First-principles data

| Compound | Symmetry | System | Theory | Remark | Result |
|---|---|---|---|---|---|
| Ag3NiAl4 | P4/mmm | - | TM | - | density of states within about 0.2 eV of the Fermi level 0.306 states/eV per atom |
| hexagonal CePt5 | P6/mmm | - | r2SCAN-L | - | density of states within about 0.2 eV of the Fermi level 1.522 states/eV per atom; spin polarisation near the Fermi level 55.22 %; largest spin moment on one atom 0.781 μB |
| monoclinic VSnS2Se2 | Pm | at 6 gigapascals | OFR2 | - | density of states within about 0.2 eV of the Fermi level 0.527 states/eV per atom; spin polarisation near the Fermi level 62.25 %; largest spin moment on one atom 1.181 μB |
| C40 VSi2 | P6222 | +1.5% shear strain between [11-20] and [1-100] | DFT-r2SCAN | - | density of states within about 0.2 eV of the Fermi level 0.545 states/eV per atom; energy relative to the unstrained cell 1.515 meV/atom; shear stress 2.587 GPa |
| orthorhombic Nb5Sn | Cmmm | - | HISS | - | density of states within about 0.2 eV of the Fermi level 0.556 states/eV per atom |
| orthorhombic HfRuNiZn | Pmmm | - | DFT-HSE06 | - | density of states within about 0.2 eV of the Fermi level 0.186 states/eV per atom; mean Fermi velocity 4.927 10⁵ m/s |
| rhombohedral dititanium nitride (Ti2N) | R-3m | cell parameters taken from Hf2N | DFT (LDA) | - | density of states within about 0.2 eV of the Fermi level 0.935 states/eV per atom; mean Fermi velocity 2.685 10⁵ m/s |
| WC-type zirconium monosulfide | P-6m2 | (10-10) plane strained biaxially by +2% | DFT (LDA) | - | density of states within about 0.2 eV of the Fermi level 0.119 states/eV per atom; energy relative to the unstrained cell 11.89 meV/atom; mean in-plane stress, positive in tension 5.702 GPa |
| tetragonal HfZrPb | P4/nmm | - | WC | - | density of states within about 0.2 eV of the Fermi level 0.757 states/eV per atom |
| tetragonal NiAg3 | I4/mmm | - | DFT-HSE06 | - | density of states within about 0.2 eV of the Fermi level 0.305 states/eV per atom; mean Fermi velocity 9.406 10⁵ m/s |
| Ta6WPt | I4/mmm | - | optB88-vdW | - | density of states within about 0.2 eV of the Fermi level 0.584 states/eV per atom |
| monoclinic AgCuAl2 | Cm | - | DFT-r2SCAN | - | density of states within about 0.2 eV of the Fermi level 0.302 states/eV per atom; mean Fermi velocity 9.502 10⁵ m/s; Drude plasma energy (mean over directions) 7.733 eV; resistivity times mean free path, ρλ (mean over directions) 9.196 10⁻¹⁶ Ω m² |
| orthorhombic La5Si | Cmmm | - | DFT-PBEsol | - | density of states within about 0.2 eV of the Fermi level 1.224 states/eV per atom; shear modulus (Hill average) 21.10 GPa; Young's modulus (Hill average) 53.64 GPa; Drude plasma energy (mean over directions) 3.961 eV; resistivity times mean free path, ρλ (mean over directions) 12.82 10⁻¹⁶ Ω m²; Poisson's ratio (Hill average) 0.271 |
| SrPb2SnO | P4/mmm | on the lattice of Ba2SrSnO | DFT-r2SCAN | doubtful | density of states within about 0.2 eV of the Fermi level 0.255 states/eV per atom |
| Mo3Ru4Al | Cmmm | on the lattice of Ta3Ru4Al | HSE12 | - | density of states within about 0.2 eV of the Fermi level 0.675 states/eV per atom |
| orthorhombic TiMoCu2 | Imm2 | cell parameters taken from TiMoAl2 | r2SCAN+D3(BJ)-ATM | - | density of states within about 0.2 eV of the Fermi level 1.176 states/eV per atom; mean Fermi velocity 1.785 10⁵ m/s |
| tetragonal iron diantimonide (FeSb2) | I4/mcm | - | HISS | - | density of states within about 0.2 eV of the Fermi level 0.342 states/eV per atom; spin polarisation near the Fermi level 18.47 %; largest spin moment on one atom 3.319 μB |
| BaLaIr2Ge2 | P4mm | - | DFT-PBEsol | - | density of states within about 0.2 eV of the Fermi level 0.531 states/eV per atom; shear modulus (Hill average) 35.55 GPa; Young's modulus (Hill average) 86.90 GPa; elastic constant C11 151.8 GPa; elastic constant C12 58.45 GPa; elastic constant C13 26.31 GPa |
| hexagonal Sc3ZnO | P63/m | - | PBEsol+U | - | density of states within about 0.2 eV of the Fermi level 1.032 states/eV per atom |
| orthorhombic AuPd | Pmmn | - | DFT-PBEsol | - | density of states within about 0.2 eV of the Fermi level 0.954 states/eV per atom; Drude plasma energy (mean over directions) 5.715 eV; resistivity times mean free path, ρλ (mean over directions) 9.997 10⁻¹⁶ Ω m² |
| tetragonal SnGe4C | I-4m2 | at 2 gigapascals | DFT-r2SCAN | - | density of states within about 0.2 eV of the Fermi level 0.162 states/eV per atom |
| TiNbVW | F-43m | at 6 GPa | DFT-HSE06 | - | density of states within about 0.2 eV of the Fermi level 1.249 states/eV per atom; mean Fermi velocity 4.783 10⁵ m/s |
| trigonal ZrPt2Se6 | P-3m1 | - | r2SCAN+D3(BJ) | - | density of states within about 0.2 eV of the Fermi level 0.095 states/eV per atom |
| L21 Fe2GaV | - | (001) plane strained biaxially by -2.25% | r2SCAN+SOC | - | density of states within about 0.2 eV of the Fermi level 0.054 states/eV per atom; energy relative to the unstrained cell 17.20 meV/atom; mean in-plane stress, positive in tension -10.99 GPa |